{"compound": "4H-SiC", "space_group": "P63mc", "system": "Ag on C's site, on the 2b site with 4 Si neighbours at a mean 1.88 Å", "method": "r2SCAN", "remark": "this charge state isn't settled", "Ag–Si nearest-neighbour bond length for charge +2 [Å]": 2.27, "displacement of Ag from the lattice site in charge state +2 [Å]": 0.18, "Ag–Si nearest-neighbour bond length for charge +1 [Å]": 2.23, "displacement of Ag from the lattice site in charge state +1 [Å]": 0.33, "Ag–Si nearest-neighbour bond length for charge 0 [Å]": 2.29, "displacement of Ag from the lattice site in charge state 0 [Å]": 0.43}
{"compound": "zinc-blende Ge0.5Si0.5", "space_group": "No. 216", "system": "substitutional Ag impurity at the Ge site", "method": "DD-RSH-CAM", "Ag–Si nearest-neighbour bond length for charge -2 [Å]": 2.35, "displacement of Ag from the lattice site in charge state -2 [Å]": 0.02}